Task: estimate the DFT (r2SCAN) result for the (110) surface of Ca3Al2P4 (C2/c) (ending in AlP over Ca, from the bulk band edges).
Answer: ionization energy 4.11 eV